crystal; case; functional; electron affinity [eV]
CdNiF4; (010) film, about 10 Å thick ({110} on the underlying tetragonal axes), with Cl for the outermost F; HSEsol; 4.71